DFT results

BeMg2S3 (space group #9) | HSE06+BSE | refractive index at 589 nm with excitons: 2.276